{"compound": "LaLu3O6", "space_group": "Pmn2_1", "method": "r²SCAN", "remark": "without LO-TO splitting", "highest Γ-point phonon frequency [1/cm]": 601}
{"compound": "Sr2MnO2F2", "space_group": "I4/mmm", "method": "r²SCAN", "remark": "not the ground state; doubtful: the run may have ended in a false, metastable or unconverged electronic or spin state; without LO-TO splitting", "highest Γ-point phonon frequency [1/cm]": 486}